crystal & system & method & result \\
\hline
second intermediate in the aqueous cleavage of the Si-O bond of Si(OSiH3)2(O⁻)-OSiH3 (a cluster model of SiO2 in an alkali) by acid hydrolysis with H3O⁺ & 3 further explicit waters, etchant at 1 mol/L, associative path; at this point: adduct & B3LYP-D4/C-PCM & Si–O distance to the leaving group 1.814 Å \\
second intermediate in the aqueous cleavage of the Si-O bond of Si(OH)2F-OSi(OH)3 (a cluster model of SiO2) by water & 1 further explicit water, in pure water, associative path; at this point: adduct & B3LYP-D4/C-PCM & Si–O distance to the leaving group 1.942 Å \\
second transition state in the aqueous cleavage of the Si-O bond of Si(OH)2-O in the ring Si(OH)2O(SiH2O)4 (a cluster model of SiO2) by OH⁻ with N(CH3)4⁺ & 3 further explicit waters, etchant at 1 mol/L, its parts already together, associative path; at this point: Si-O breaks & B3LYP-D4/C-PCM & Si–O distance to the leaving group 2.343 Å; magnitude of the imaginary vibrational frequency 178 cm-1 \\
first reaction intermediate in the H3O⁺-assisted hydrolytic scission of the Si–O linkage of Si(OSiH3)(OH)2–OSiH3 (modelling SiO2) in water & 4 further explicit waters, etchant at 1 mol/L, associative path; at this point: adduct & B3LYP-D4/C-PCM & Si–O distance to the leaving group 1.699 Å \\
transition state of the gas-phase ligand exchange Ni(dmap)2 + SiH(CH3)3 → NiH(dmap) + Si(CH3)3(OCH(CH2N(CH3)2)(CH3)) & singlet path; dmap: 1-dimethylamino-2-propoxide & ωB97X-D3(BJ) & d(Si–O) of the forming bond 2.16 Å; Mayer bond index for the forming Si-O bond 0.34 \\
the second transition state in the aqueous cleavage of the Si-O bond of Si(CH2OH)(OH)2-OSiH3 (a cluster model of a low-k film or a silane's monolayer) by HF with H3O⁺ & 3 further explicit waters, etchant at 1 mol/L, its parts already together, associative path; at this point: H transfer & B3LYP-D4/C-PCM & Si–O distance to the leaving group 1.847 Å; magnitude of the imaginary vibrational frequency 577 cm-1 \\
third intermediate in the aqueous cleavage of the Si-O bond of Si-OH at a corner of the cage Si4O6, whose other corners bear H (a cluster model of SiO2) by acid hydrolysis with H3O⁺ & 3 further explicit waters, etchant at 1 mol/L, associative path; at this point: adduct & B3LYP-D4/C-PCM & Si–O distance to the leaving group 1.934 Å \\
second intermediate in the aqueous cleavage of the Si-O bond of Si(OH)3-OH by water (helped by H2SO4) & 3 further explicit waters, etchant at 1 mol/L, its parts already together, associative path; at this point: adduct & B3LYP-D4/C-PCM & Si–O distance to the leaving group 1.984 Å \\